Simulation summary

Task: estimate the PET-OMAD-S (machine-learned potential) result for Y3Ag2Al (space group P4/mmm).
Answer: formation enthalpy -0.4 eV/atom

Task: estimate the DFT (PBEsol) result for Ir₂RhY₃Zn₃ (space group P6̄2m, hexagonal).
Answer: formation enthalpy -0.7 eV/atom

Q: What does r²SCAN+SOC give for In₂IrZn (space group P6₃/mmc, hexagonal) (remark: doubtful: it includes the strain energy of another functional's geometry)?
A: The formation enthalpy is -0.2 eV/atom.

Q: What does TM give for an ultrathin sheet of HfSSe₃Ta (space group Pm, monoclinic) (1-layer slab) (remark: doubtful: it includes the strain energy of another functional's geometry)?
A: The formation enthalpy is -1.1 eV/atom.

Task: estimate the DFT (PBEsol) result for CoNiCu (space group P4/nmm).
Answer: formation enthalpy 0.0 eV/atom

Task: estimate the DFT (r2SCAN) result for ordered CuSe₀.₅Te₀.₅ (space group I4̄2d, tetragonal).
Answer: formation enthalpy -0.1 eV/atom

Task: estimate the DFT (PBEsol) result for Nb4PdPt5 (space group Cmmm).
Answer: formation enthalpy -0.6 eV/atom

Q: What does hybrid DFT (HSE06) give for CaGa₂LaPd₄ (space group P6̄m2, hexagonal) (remark: doubtful: it includes the strain energy of another functional's geometry)?
A: The formation enthalpy is -0.9 eV/atom.